{"formula": "MnP-type CoP", "xc": "r²SCAN", "shear modulus [GPa]": 118, "Young's modulus [GPa]": 296, "Poisson ratio": 0.25, "density [g/cm³]": 6.60, "hydrostatic bulk modulus [GPa]": 199, "universal anisotropy index": 0.09, "experimental value": "density 6.24 g/cm³ (MnP type)"}
{"formula": "GaSeY₂", "sg": "#166", "xc": "r²SCAN", "absorption of a small sphere in water (400 to 700 nm) [μm²/μm³]": 25, "absorption of a small sphere in water (700 to 1350 nm) [μm²/μm³]": 6.9}
{"formula": "ZnGa8Al2", "sg": "P4/mmm", "xc": "r²SCAN", "absorption of a small sphere in water (400 to 700 nm) [μm²/μm³]": 2.0, "absorption of a small sphere in water (700 to 1350 nm) [μm²/μm³]": 0.55}
{"formula": "La₂(C₄O₄)(SO₄)₂·4H₂O", "sg": "#14", "xc": "r2SCAN+rVV10", "nearest neighbours (H–O) [Å]": 0.97, "nearest neighbours (C–O) [Å]": 1.25, "nearest neighbours (S–O) [Å]": 1.46, "nearest neighbours (La–O) [Å]": 2.43}
{"formula": "GaNb₃O₉", "sg": "#26", "xc": "r²SCAN", "mean Bader charge (Ga) [e]": 1.98, "mean Bader charge (Nb) [e]": 2.87, "mean Bader charge (O) [e]": -1.18}
{"formula": "AgFeP2O7", "sg": "P21/c", "xc": "r2SCAN+U", "mean Bader basin volume (Ag) [Å³]": 19.3, "mean Bader basin volume (Fe) [Å³]": 7.5, "mean Bader basin volume (P) [Å³]": 2.8, "mean Bader basin volume (O) [Å³]": 14.2}
{"formula": "Cl₆NaRb₂U", "sg": "#14", "xc": "r2SCAN+U", "mean Bader basin volume (Rb) [Å³]": 29.3, "mean Bader basin volume (Na) [Å³]": 9.3, "mean Bader basin volume (U) [Å³]": 21.5, "mean Bader basin volume (Cl) [Å³]": 36.8}
{"formula": "TaNiSe3", "sg": "Ama2", "xc": "r2SCAN+rVV10", "permittivity at 633 nm (ε1)": 5.5, "permittivity at 633 nm (ε2)": 11}
{"formula": "C₁₂H₁₃NO₃", "sg": "#4", "xc": "r2SCAN+rVV10", "mean Bader charge (C) [e]": 0.31, "mean Bader charge (H) [e]": 0.09, "mean Bader charge (O) [e]": -1.21, "mean Bader charge (N) [e]": -1.31}
{"formula": "N₆Ta₃Zr", "sg": "#11", "xc": "r²SCAN", "electrons per atom (filled shells, Zr 4d)": 2.1, "band centre from the Fermi level (filled shells, Zr 4d) [eV]": -4.61, "electrons per atom (filled shells, Ta 5d)": 2.7, "band centre from the Fermi level (filled shells, Ta 5d) [eV]": -5.58, "electrons per atom (filled shells, N 2p)": 4.1, "band centre from the Fermi level (filled shells, N 2p) [eV]": -4.83}
{"formula": "Pd₅Rh", "sg": "#65", "xc": "r²SCAN", "mean Bader basin volume (Rh) [Å³]": 14.8, "mean Bader basin volume (Pd) [Å³]": 14.9}
{"formula": "Pd3Se8", "sg": "R-3", "xc": "r²SCAN", "resistivity times mean free path along worst axis [×10⁻¹⁶ Ω m²]": 24.9}
{"formula": "AgTe₂Tl₃", "sg": "#14", "xc": "r2SCAN+rVV10 shifted to the HSE06 gap", "theoretical onset above band gap [eV]": 0.35, "onset of direct absorption at 10 per μm [eV]": 1.61, "direct absorption at 589 nm [per μm]": 33, "efficiency of an ideal solar cell 0.5 μm thick by direct absorption [%]": 21.5}
{"formula": "scheelite-type GeO₄U", "xc": "HSE06", "theoretical band gap [eV]": 3.07}
{"formula": "Br₆KNaPb₂", "sg": "#146", "xc": "r2SCAN+rVV10", "electron density of states mass [m_e]": 3.2, "effective density of conduction states at 300 K [per cm³]": 1.4e+20, "distance to the next conduction band [eV]": 0.00, "hole mass [m_e]": 0.61, "hole density of states mass [m_e]": 0.58, "effective density of valence states at 300 K [per cm³]": 1.1e+19}
{"formula": "As₂CePd₂", "sg": "#139", "xc": "r²SCAN", "mean Bader basin volume (Ce) [Å³]": 21.0, "mean Bader basin volume (Pd) [Å³]": 18.1, "mean Bader basin volume (As) [Å³]": 19.4}